{"formula": "gas-phase reaction Mo(MeCp)(CO)2(NO) + H2 → MoH(CO)2(NO) + MeCpH", "xc": "ωB97M-V//PBE0-D3(BJ)", "remark": "not checked against measurements", "ΔrH(298 K) [kJ/mol]": 306.7, "Gibbs energy change on reaction at 298 K and 1 bar [kJ/mol]": 284, "Gibbs energy change on reaction at 500 K and 1 bar [kJ/mol]": 268, "Gibbs energy change on reaction at 700 K and 1 bar [kJ/mol]": 253}
{"formula": "gas-phase reaction HF + SiH3OSiOSiH3 → SiHF(OSiH3)2", "case": "second reactant: a molecular model of a twofold Si, which is a silylene; surface modeled: silica", "xc": "PBE0-D3(BJ)//ωB97X-D3(BJ)", "remark": "not checked against measurements", "reaction enthalpy ΔHr (298 K) [kJ/mol]": -298.3}
{"formula": "the gas-phase reaction NiI2 + SiH4 → NiHI + SiH3I", "xc": "ωB97M(2)//PBE0-D3(BJ)", "remark": "not checked against measurements", "ΔrH(298 K) [kJ/mol]": 103.6}
{"formula": "the gas-phase reaction CH3I → CH3 + I", "xc": "ωB97M(2)//PBE0-D3(BJ)", "heat of reaction, ΔH, at 298 K [kJ/mol]": 235.6}